Simulation summary

m-HfO$_2$, Os$_\text{Hf}$, M$_{tot}$ = 1 μ_B at q = +3, M$_{tot}$ = 2 μ_B at q = +2
functional: HSE06
remark: the host also self-traps holes; such energies were too low in their lab check
vertical photoionization energy (hole release from charge +3): 1.34 eV